Simulation summary

* rhombohedral Ge₂BiSbS₅ [R3m]: r²SCAN+rVV10 average volume per atom 23 Å3/atom
* tetragonal AlGa₄N₅ [I4/m]: PBEsol average volume per atom 9 Å3/atom